Formula, Space group, Method, Calculated smallest vertical QP gap minus fundamental QP gap (G₀W₀ without e–h interaction) [eV]
Ba2CaP2, "Cmcm, #63", G₀W₀@r2SCAN, 0.00